DFT results

formula; symmetry; functional; plasma frequency [eV]; rms Fermi velocity [×10⁵ m/s]; resistivity times mean free path [×10⁻¹⁶ Ω m²]; lowest plasma frequency [eV]; highest plasma frequency [eV]; resistivity times mean free path along best axis [×10⁻¹⁶ Ω m²]
MgZrCu; P-62m; DFT (r2SCAN); 2.49; 2.23; 21.5; 2.02; 3.22; 14.4